Simulation summary

With LAK with a full core hole on r2SCAN geometries, we obtain for an O atom (neighbours Zn at 1.95 Å (which has 5 O), Zn at 1.98 Å (4 O), Zn at 1.99 Å (4 O), Zn at 2.02 Å (4 O)) in amorphous oxide of Ga and Zn in the atomic ratio 1:5 (non-defective cell, melt-quench realization 3, spectrum broadened by 1 eV, photon energies calibrated using the experimental ZnO peak) (remark: not checked against measurements; a learned potential made the glass) a X-ray absorption cross-section σ at O K-edge peak 1 of 5 of 0.83 Mb, a cross section at the 2nd of 5 maxima in the O K-edge NEXAFS of 0.90 Mb, a maximum cross-section of the 3rd of 5 peaks in the O K-edge absorption spectrum of 0.68 Mb, a peak absorption cross section σ_peak at the oxygen K edge (4th peak out of 5) of 0.61 Mb and a peak absorption cross section σ_peak at the oxygen K edge (5th peak out of 5) of 0.41 Mb. Calculations on an O atom (neighbours Ga at 1.79 Å (which has 4 O), Ga at 1.85 Å (4 O), In at 2.08 Å (6 O)) in amorphous InGaZnO4 of low density (4.75 g/cm³) (defect-free, quenched sample 7, 1 eV broadening, energy scale calibrated to ZnO's measured peak) with r2SCAN with half a core hole (remark: not checked against measurements; a learned potential made the glass) yield a X-ray absorption cross-section σ at O K-edge peak 1 of 2 of 1.11 Mb and a cross section at the 2nd of 2 maxima in the O K-edge NEXAFS of 0.64 Mb. With LAK with a full core hole on r2SCAN geometries, we obtain for an O atom (neighbours Ga at 1.87 Å (which has 5 O), Ga at 1.95 Å (6 O), Ga at 1.98 Å (5 O), Ga at 2.34 Å (4 O); 3.74 Å from the defect) at an O vacancy (charge 0; the missing O was bonded to 3 Ga; nearest metals Ga at 1.5 Å, Ga at 1.6 Å, Ga at 2.2 Å, Ga at 3.1 Å and Zn at 3.5 Å) in amorphous Ga-Zn oxide (Ga:Zn = 5:1) (1 eV broadening, energy scale calibrated to ZnO's measured peak) (remark: not checked against measurements; a learned potential made the glass) a X-ray absorption cross-section σ at O K-edge peak 1 of 3 of 1.27 Mb, a cross section at the 2nd of 3 maxima in the O K-edge NEXAFS of 0.77 Mb and a maximum cross-section of the 3rd of 3 peaks in the O K-edge absorption spectrum of 0.43 Mb. Calculations on an O atom (neighbours In at 2.16 Å (which has 5 O), In at 2.21 Å (6 O), In at 2.27 Å (6 O), In at 2.29 Å (6 O)) in amorphous oxide of In and Zn in the atomic ratio 5:1 (non-defective cell, melt-quench realization 4, spectrum broadened by 1 eV, photon energies calibrated using the experimental ZnO peak) with LAK with a full core hole on r2SCAN geometries (remark: not checked against measurements; a learned potential made the glass) yield a X-ray absorption cross-section σ at O K-edge peak 1 of 2 of 1.09 Mb and a cross section at the 2nd of 2 maxima in the O K-edge NEXAFS of 0.69 Mb. With r2SCAN with a full core hole, we obtain for an O atom (neighbours Ga at 1.84 Å (which has 4 O), Ga at 1.84 Å (5 O), In at 2.21 Å (6 O)) in amorphous In-Ga-Zn-O (In:Ga:Zn = 2:3:1) (non-defective cell, melt-quench realization 2, spectrum broadened by 1 eV, photon energies calibrated using the experimental ZnO peak) (remark: not checked against measurements; a learned potential made the glass) a X-ray absorption cross-section σ at O K-edge peak 1 of 3 of 1.27 Mb, a cross section at the 2nd of 3 maxima in the O K-edge NEXAFS of 0.81 Mb and a maximum cross-section of the 3rd of 3 peaks in the O K-edge absorption spectrum of 0.78 Mb. With r2SCAN with a full core hole, we obtain for an O atom (neighbours Ga at 1.79 Å (which has 4 O), Ga at 1.83 Å (4 O), Zn at 1.96 Å (4 O)) in amorphous Ga-Zn oxide (Ga:Zn = 2:1) (defect-free, quenched sample 4, 1 eV broadening, energy scale calibrated to ZnO's measured peak) (remark: not checked against measurements; a learned potential made the glass) a X-ray absorption cross-section σ at O K-edge peak 1 of 2 of 1.36 Mb and a cross section at the 2nd of 2 maxima in the O K-edge NEXAFS of 0.54 Mb. Calculations on an O atom (neighbours Ga at 1.90 Å (which has 4 O), In at 2.08 Å (7 O), In at 2.16 Å (6 O), In at 2.39 Å (6 O)) in amorphous oxide of In and Ga in the atomic ratio 3:1 (non-defective cell, melt-quench realization 8, spectrum broadened by 1 eV, photon energies calibrated using the experimental ZnO peak) with r2SCAN with half a core hole (remark: not checked against measurements; a learned potential made the glass) yield a X-ray absorption cross-section σ at O K-edge peak 1 of 2 of 1.19 Mb and a cross section at the 2nd of 2 maxima in the O K-edge NEXAFS of 1.06 Mb. With LAK with a full core hole on r2SCAN geometries, we obtain for an O atom (neighbours Ga at 1.86 Å (which has 4 O), Ga at 1.90 Å (5 O), In at 2.28 Å (6 O), In at 2.45 Å (6 O)) in amorphous oxide of In and Ga in the atomic ratio 2:1 (non-defective cell, melt-quench realization 2, spectrum broadened by 1 eV, photon energies calibrated using the experimental ZnO peak) (remark: not checked against measurements; a learned potential made the glass) a X-ray absorption cross-section σ at O K-edge peak 1 of 2 of 1.20 Mb and a cross section at the 2nd of 2 maxima in the O K-edge NEXAFS of 0.93 Mb. Calculations on an O atom (neighbours Ga at 1.85 Å (which has 4 O), Zn at 1.99 Å (3 O), Zn at 2.07 Å (3 O), Zn at 2.10 Å (4 O); 2.45 Å from the defect) at an O vacancy (charge 0; the missing O was bonded to 1 Ga and 3 Zn; nearest metals Ga at 1.4 Å, Zn at 1.7 Å, Zn at 1.7 Å, Zn at 2.3 Å and Zn at 3.3 Å) in amorphous In-Ga-Zn-O (In:Ga:Zn = 1:1:2) (broadened by 1 eV, energy scale aligned to the experimental peak of ZnO) with r2SCAN with a full core hole (remark: not checked against measurements; a learned potential made the glass) yield an O K-edge peak absorption cross section (single peak) of 1.10 Mb. With r2SCAN with a full core hole, we obtain for an O atom (neighbours In at 2.13 Å (which has 6 O), In at 2.15 Å (6 O), In at 2.21 Å (6 O), In at 2.46 Å (6 O)) in amorphous In2O3 (defect-free, quenched sample 7, 1 eV broadening, energy scale calibrated to ZnO's measured peak) (remark: not checked against measurements; a learned potential made the glass) a X-ray absorption cross-section σ at O K-edge peak 1 of 3 of 1.15 Mb, a cross section at the 2nd of 3 maxima in the O K-edge NEXAFS of 0.88 Mb and a maximum cross-section of the 3rd of 3 peaks in the O K-edge absorption spectrum of 0.32 Mb. With LAK with a full core hole on r2SCAN geometries, we obtain for an O atom (neighbours Ga at 1.83 Å (which has 4 O), Zn at 1.93 Å (4 O), Ga at 2.04 Å (5 O)) in amorphous oxide of Ga and Zn in the atomic ratio 1:1 (non-defective cell, melt-quench realization 7, spectrum broadened by 1 eV, photon energies calibrated using the experimental ZnO peak) (remark: not checked against measurements; a learned potential made the glass) a X-ray absorption cross-section σ at O K-edge peak 1 of 2 of 1.13 Mb and a cross section at the 2nd of 2 maxima in the O K-edge NEXAFS of 0.61 Mb. Calculations on an O atom (neighbours Ga at 1.85 Å (which has 4 O), Zn at 1.90 Å (4 O), In at 2.17 Å (6 O)) in amorphous In-Ga-Zn-O (In:Ga:Zn = 3:2:1) (non-defective cell, melt-quench realization 4, spectrum broadened by 1 eV, photon energies calibrated using the experimental ZnO peak) with r2SCAN with a full core hole (remark: not checked against measurements; a learned potential made the glass) yield a X-ray absorption cross-section σ at O K-edge peak 1 of 2 of 0.98 Mb and a cross section at the 2nd of 2 maxima in the O K-edge NEXAFS of 0.81 Mb. With r2SCAN with a full core hole, we obtain for an O atom (of a hydroxyl; neighbours In at 2.21 Å (which has 6 O), In at 2.25 Å (6 O), In at 2.30 Å (6 O); H at 1.018 Å; 1.02 Å from the defect) at interstitial H (charge +1; as a hydroxyl; nearest metals In at 2.5 Å, In at 2.6 Å, In at 2.6 Å, In at 2.7 Å and Ga at 2.8 Å) in amorphous In-Ga-Zn oxide (In:Ga:Zn = 4:1:1) (1 eV broadening, energy scale calibrated to ZnO's measured peak) (remark: not checked against measurements; a learned potential made the glass) a X-ray absorption cross-section σ at O K-edge peak 1 of 2 of 0.90 Mb and a cross section at the 2nd of 2 maxima in the O K-edge NEXAFS of 1.29 Mb. With r2SCAN with half a core hole, we obtain for an O atom (neighbours Ga at 1.86 Å (which has 4 O), Ga at 1.92 Å (5 O), In at 2.09 Å (5 O)) in amorphous In-Ga-Zn-O (In:Ga:Zn = 1:4:1) (non-defective cell, melt-quench realization 2, spectrum broadened by 1 eV, photon energies calibrated using the experimental ZnO peak) (remark: not checked against measurements; a learned potential made the glass) a X-ray absorption cross-section σ at O K-edge peak 1 of 2 of 1.18 Mb and a cross section at the 2nd of 2 maxima in the O K-edge NEXAFS of 1.14 Mb. Calculations on an O atom (neighbours Ga at 1.88 Å (which has 4 O), Ga at 1.90 Å (4 O), In at 2.12 Å (6 O)) in amorphous In-Ga-Zn-O (In:Ga:Zn = 2:2:1) (non-defective cell, melt-quench realization 7, spectrum broadened by 1 eV, photon energies calibrated using the experimental ZnO peak) with r2SCAN with a full core hole (remark: not checked against measurements; a learned potential made the glass) yield a X-ray absorption cross-section σ at O K-edge peak 1 of 3 of 1.22 Mb, a cross section at the 2nd of 3 maxima in the O K-edge NEXAFS of 0.98 Mb and a maximum cross-section of the 3rd of 3 peaks in the O K-edge absorption spectrum of 0.35 Mb. Calculations on an O atom (neighbours Ga at 1.87 Å (which has 4 O), Ga at 1.91 Å (4 O), Zn at 2.00 Å (4 O), Zn at 2.38 Å (5 O)) in amorphous oxide of Ga and Zn in the atomic ratio 1:2 (non-defective cell, melt-quench realization 2, spectrum broadened by 1 eV, photon energies calibrated using the experimental ZnO peak) with r2SCAN with a full core hole (remark: not checked against measurements; a learned potential made the glass) yield a X-ray absorption cross-section σ at O K-edge peak 1 of 2 of 1.32 Mb and a cross section at the 2nd of 2 maxima in the O K-edge NEXAFS of 1.01 Mb. Calculations on an O atom (neighbours Zn at 1.95 Å (which has 4 O), In at 2.02 Å (5 O), In at 2.04 Å (4 O); 2.39 Å from the defect) at an O vacancy (charge +2; the missing O was bonded to 3 In and 1 Zn; nearest metals In at 2.3 Å, Zn at 2.5 Å, In at 2.7 Å, In at 3.2 Å and In at 3.3 Å) in amorphous oxide of In and Zn in the atomic ratio 1:2 (broadened by 1 eV, energy scale aligned to the experimental peak of ZnO) with LAK with a full core hole on r2SCAN geometries (remark: not checked against measurements; a learned potential made the glass) yield a X-ray absorption cross-section σ at O K-edge peak 1 of 2 of 0.77 Mb and a cross section at the 2nd of 2 maxima in the O K-edge NEXAFS of 0.88 Mb. With LAK with a full core hole on r2SCAN geometries, we obtain for an O atom (neighbours Ga at 1.92 Å (which has 5 O), Ga at 1.98 Å (5 O), Zn at 2.04 Å (4 O), In at 2.29 Å (6 O)) in amorphous In-Ga-Zn oxide (In:Ga:Zn = 2:1:1) (defect-free, quenched sample 8, 1 eV broadening, energy scale calibrated to ZnO's measured peak) (remark: not checked against measurements; a learned potential made the glass) a X-ray absorption cross-section σ at O K-edge peak 1 of 3 of 1.29 Mb, a cross section at the 2nd of 3 maxima in the O K-edge NEXAFS of 0.61 Mb and a maximum cross-section of the 3rd of 3 peaks in the O K-edge absorption spectrum of 0.55 Mb. With LAK with a full core hole on r2SCAN geometries, we obtain for an O atom (of a hydroxyl; neighbours Zn at 2.07 Å (which has 4 O), In at 2.12 Å (5 O); H at 0.974 Å; 0.97 Å from the defect) at interstitial H (charge +1; as a hydroxyl; nearest metals Zn at 2.4 Å, Zn at 2.5 Å, In at 2.6 Å, Ga at 2.6 Å and In at 2.7 Å) in amorphous In-Ga-Zn oxide (In:Ga:Zn = 1:3:2) (1 eV broadening, energy scale calibrated to ZnO's measured peak) (remark: not checked against measurements; a learned potential made the glass) a X-ray absorption cross-section σ at O K-edge peak 1 of 2 of 1.40 Mb and a cross section at the 2nd of 2 maxima in the O K-edge NEXAFS of 1.22 Mb. With r2SCAN with a full core hole, we obtain for an O atom (neighbours Ga at 1.84 Å (which has 4 O), Ga at 1.88 Å (5 O), Zn at 2.02 Å (5 O), Zn at 2.25 Å (5 O)) in amorphous In-Ga-Zn-O (In:Ga:Zn = 1:1:4) (non-defective cell, melt-quench realization 6, spectrum broadened by 1 eV, photon energies calibrated using the experimental ZnO peak) (remark: not checked against measurements; a learned potential made the glass) a X-ray absorption cross-section σ at O K-edge peak 1 of 2 of 0.95 Mb and a cross section at the 2nd of 2 maxima in the O K-edge NEXAFS of 0.80 Mb. Calculations on an O atom (neighbours Ga at 1.86 Å (which has 4 O), Zn at 2.06 Å (5 O), In at 2.34 Å (6 O), In at 2.48 Å (5 O)) in amorphous In-Ga-Zn-O (In:Ga:Zn = 3:1:1) (non-defective cell, melt-quench realization 6, spectrum broadened by 1 eV, photon energies calibrated using the experimental ZnO peak) with r2SCAN with half a core hole (remark: not checked against measurements; a learned potential made the glass) yield a X-ray absorption cross-section σ at O K-edge peak 1 of 3 of 1.28 Mb, a cross section at the 2nd of 3 maxima in the O K-edge NEXAFS of 0.97 Mb and a maximum cross-section of the 3rd of 3 peaks in the O K-edge absorption spectrum of 0.47 Mb. With r2SCAN with half a core hole, we obtain for an O atom (neighbours Ga at 1.83 Å (which has 4 O), Zn at 2.03 Å (4 O), In at 2.10 Å (6 O)) in amorphous In-Ga-Zn-O (In:Ga:Zn = 1:3:6) (non-defective cell, melt-quench realization 7, spectrum broadened by 1 eV, photon energies calibrated using the experimental ZnO peak) (remark: not checked against measurements; a learned potential made the glass) a X-ray absorption cross-section σ at O K-edge peak 1 of 3 of 1.12 Mb, a cross section at the 2nd of 3 maxima in the O K-edge NEXAFS of 1.33 Mb and a maximum cross-section of the 3rd of 3 peaks in the O K-edge absorption spectrum of 0.42 Mb. With LAK with a full core hole on r2SCAN geometries, we obtain for an O atom (neighbours Zn at 1.94 Å (which has 4 O), Zn at 1.94 Å (4 O), In at 2.06 Å (5 O)) in amorphous oxide of In and Zn in the atomic ratio 1:5 (non-defective cell, melt-quench realization 6, spectrum broadened by 1 eV, photon energies calibrated using the experimental ZnO peak) (remark: not checked against measurements; a learned potential made the glass) an O K-edge peak absorption cross section (single peak) of 1.00 Mb. With r2SCAN with a full core hole, we obtain for an O atom (neighbours In at 2.13 Å (which has 5 O), In at 2.14 Å (5 O), In at 2.14 Å (5 O), In at 2.38 Å (6 O)) in amorphous In-Zn oxide (In:Zn = 2:1) (defect-free, quenched sample 7, rearranged to a lower form, 1 eV broadening, energy scale calibrated to ZnO's measured peak) (remark: not checked against measurements; a learned potential made the glass) a X-ray absorption cross-section σ at O K-edge peak 1 of 4 of 1.21 Mb, a cross section at the 2nd of 4 maxima in the O K-edge NEXAFS of 0.68 Mb, a maximum cross-section of the 3rd of 4 peaks in the O K-edge absorption spectrum of 0.79 Mb and a peak absorption cross section σ_peak at the oxygen K edge (4th peak out of 4) of 0.37 Mb.